Calculated properties

| compound | symmetry | system | theory | remark | result |
|---|---|---|---|---|---|
| rutile tin(IV) oxide | P4₂/mnm | Zn_Sn defect | r²SCAN | - | d_min(Zn–O), q = +1 1.91 angstrom; zinc displacement from the lattice site in the +1 charge state 0.33 angstrom; d_min(Zn–O), q = -1 2.00 angstrom; zinc displacement from the lattice site in the -1 charge state 0.00 angstrom |
| ferroelectric HfO₂ (space group Pca2_1) with aluminum on 12.5% of the cation sites filling contiguous a-normal cation layers in succession and compensated by vacancies on 3.12% of the oxygen sites | - | stress-free Hf₂₈Al₄O₆₂ cell, monodomain, 1 = long axis, 3 = polarization direction with fluorite as the nonpolar reference | GGA-PBEsol | not checked against measurements | piezoelectric tensor element e33 -2.14 C m⁻²; piezoelectric tensor element e31 -2.05 C m⁻²; piezoelectric tensor element e32 -1.56 C m⁻²; piezoelectric tensor element e15 -0.28 C m⁻²; piezoelectric tensor element e24 0.63 C m⁻² |
| fcc Cu(110) with one adsorbed Ta atom per cell | - | 108 Å² surface cell | PBEsol + Boltzmann transport | the same calculation in r2SCAN missed its lab check | degree of diffuse electron scattering, 1 - p (0 when purely specular) 0.629; resistivity increase due to surface scattering times film thickness, per surface, for thick films, averaged over the direction of current flow 8.25 μΩ cm nm; dρ/d(1/t) per surface in the thick-film limit, J ∥ [1-10] 8.08 μΩ cm nm; dρ/d(1/t) per surface in the thick-film limit, J ∥ [001] 8.41 μΩ cm nm; diffuse scattering cross-section per defect, σ_diff 56.2 Å²; defect-induced increase in the resistivity-thickness product, scaled to a defect density of 1 nm⁻² 7.36 μΩ cm nm |
| monoclinic hafnium dioxide | - | Rhᵢ defect, spin magnetic moments of 0 and 1 μB in charge states +1 and 0, respectively | HISS | one charge is never the lowest (negative U); a lower electronic state was found; such values missed their lab check | reorganisation energy λ for q = +1, starting at the q = 0 equilibrium geometry 1.78 eV; HR factor, q = +1, starting at the q = 0 geometry 65; effective vibrational energy ħΩ of the charge +1 state along the +1/0 configuration coordinate 24 meV; reorganisation energy λ for q = 0, starting at the q = +1 equilibrium geometry 1.54 eV; HR factor, q = 0, starting at the q = +1 geometry 60; effective vibrational energy ħΩ of the charge 0 state along the +1/0 configuration coordinate 22 meV |
| reaction RhCp(CO)2* → Rh(CO)2* + (Cp)* on Rh(111) precovered with 1.9 (Cp) per nm² | - | simulation cell of 1.57 nm² in the surface plane | RPBE//rev-vdW-DF2 | DFT didn't follow the whole path | E_TS − E_IS, with the adsorbed reactant as initial state 1.87 eV; transition-state energy relative to the gas-phase reactant 0.93 eV |
| otherwise bare GaN(10-10) | - | reaction Zn(C2H5)2(g) + NH2* → NH(ZnC2H5)* + C2H6(g) (exchange with a surface group; the two bonds swap partners) at a surface Ga atom, H adsorbed on a neighbouring N atom, 1.32 nm² slab cell | r²SCAN+rVV10 | the saddle covers only a later part of the step | ZPE correction to the activation barrier, measured from the start of the path -0.15 eV; zero-point energy correction to the transition-state energy relative to the separated reactants -0.08 eV |
| adsorbed CH₂CHCCH on Ru(10-15) | - | - | optB88-vdW//rev-vdW-DF2 | the same calculation in rev-vdW-DF2 missed its lab check | ΔE_ads (negative for stable adsorption) -3.95 eV; E_form using CH₄ gas and H₂ gas as references 2.85 eV |
| gas-phase reaction [La(SiH3)3]2 → 2 La(SiH3)3 | - | - | a collision-limit estimate on r²SCAN-D4//PBE0-D3(BJ) | not checked against measurements; a species has a lower, rearranged form | log10(k∞,max/s⁻¹) at 200 °C -14.3; log10(k∞,max/s⁻¹) at 300 °C -7.6; log10(k∞,max/s⁻¹) at 400 °C -2.9 |
| amorphous In-Zn oxide (In:Zn = 1:2) | - | O atom (neighbours Zn at 2.04 Å (which has 4 O), Zn at 2.08 Å (4 O), In at 2.19 Å (4 O), In at 2.20 Å (6 O); 2.49 Å from the defect) at an O vacancy (charge +2; the missing O was bonded to 4 In; nearest metals In at 2.4 Å, In at 2.4 Å, In at 2.5 Å, In at 2.7 Å and Zn at 3.0 Å) | r²SCAN | such values missed their lab check; a learned potential made the glass; the structure isn't a minimum in HSE06 | ¹⁷O C_Q 5.27 MHz; quadrupolar asymmetry parameter η_Q 0.44 |
| an isolated pair of neutral Ga and Pd atoms | - | lowest electronic state found | scalar-relativistic r²SCAN | - | highest occupied molecular orbital (HOMO) energy at r = 0.7 Å -3.80 eV; highest occupied molecular orbital (HOMO) energy at r = 0.8 Å -4.35 eV; highest occupied molecular orbital (HOMO) energy at r = 0.9 Å -5.00 eV; highest occupied molecular orbital (HOMO) energy at r = 1 Å -4.90 eV; highest occupied molecular orbital (HOMO) energy at r = 1.1 Å -3.65 eV; highest occupied molecular orbital (HOMO) energy at r = 1.2 Å -3.79 eV |
| amorphous InGaZnO₄ | - | In atom (neighbours O at 2.05, 2.07, 2.13, 2.15 and 2.20 Å; nearest metal Zn at 3.03 Å; 4.75 Å from the defect) at an O vacancy (charge +1; the missing O was bonded to 2 In and 2 Zn; nearest metals In at 2.1 Å, Zn at 2.4 Å, In at 2.4 Å, Zn at 2.8 Å and Zn at 3.8 Å) | HSE06 on r²SCAN geometries | a learned potential made the glass; it may ionize in a larger cell; this form is never the stable one in HSE06 | s contribution to the local spin moment in the PAW sphere 0.007 electrons; p contribution to the atom's net spin in its projector augmented-wave (PAW) sphere 0.001 electrons; net spin of d character in the atom's projector augmented-wave sphere 0.000 electrons |
| amorphous indium gallium oxide with an atomic In:Ga ratio of 1:2 | - | O atom (bonded to 2 In and 1 Ga at 1.86 to 2.21 Å), quenched, defect-free, sample ID 2 | HSE06 on r²SCAN geometries | such values missed their lab check; a learned potential made the glass; the sign means little, as η is near 1 | ¹⁷O C_Q 6.16 MHz |
| an isolated pair of neutral P and Ge atoms | - | lowest electronic state found, spin-unrestricted | scalar-relativistic r²SCAN | - | difference between the numbers of majority- and minority-spin electrons at 1.8 Å 1; difference between the numbers of majority- and minority-spin electrons at 2 Å 1 |
| borosilicate glass with four B to 15 Si (modelled as Si30B8O72) | - | reaction B-O + H2O → B-OH + H-O of one molecule with one B-O bond, at one 1.37 Å bond picked for a low transition state, with the attacked B bonded to 3 O, and the leaving O to 1 B and 1 Si at an angle of 124° to the bond, in the product | r²SCAN+rVV10 | the glass is a bond-switching model | Bader charge on the attacked B atom 2.42 e; net atomic charge of the leaving O from Bader analysis -1.50 e; net Bader charge on the reacting molecule's O -1.42 e; Bader effective charge of the H atom that undergoes transfer 0.69 e |
| SiH2Cl2 adsorbed on bare TiN(111), ending in Ti | - | coverage 1.08 per nm², intact | r²SCAN+rVV10 | this method missed its lab check; the slab's magnetism is unchecked; the slab's magnetism is probably much exaggerated; at best metastable, as a reacted form is lower in r2SCAN+rVV10 | binding energy to the surface (negative if bound) -3.17 eV |
| neutral O atom interacting with a neutral Si atom in vacuum | - | lowest electronic state found, relative to the separated-atom limit | scalar-relativistic LDA | not checked against measurements | pair interaction energy at an interatomic distance of 0.1 Å 8476.8 eV; pair interaction energy at an interatomic distance of 0.125 Å 5950.9 eV; pair interaction energy at an interatomic distance of 0.15 Å 4399.7 eV; pair interaction energy at an interatomic distance of 0.2 Å 2655.8 eV; pair interaction energy at an interatomic distance of 0.25 Å 1713.6 eV; pair interaction energy at an interatomic distance of 0.3 Å 1141.7 eV |